DFT results

silver at the Σ7 (321)[-111] symmetric tilt grain boundary in body-centered cubic molybdenum (one solute atom per 0.93 nm²) was studied in DFT (PBEsol) (remark: the same calculation in r2SCAN missed its lab check), where its segregation energy from a substitutional site in bulk Mo (negative if bound) (most stable site) equals -0.76 eV.
Within RPBE, Ta segregated to the coincidence interface between Mo(001) and TiN(001) (one solute atom per 0.79 nm², matched at 8:9 surface cells, rotated by 45°, TiN strained by -0.7% and -0.7%) (remark: not checked against measurements; an idealized interface, with no sites tried inside the TiN) is found to have a segregation energy from a substitutional site in bulk Mo (negative if bound) (most stable site) of -0.35 eV.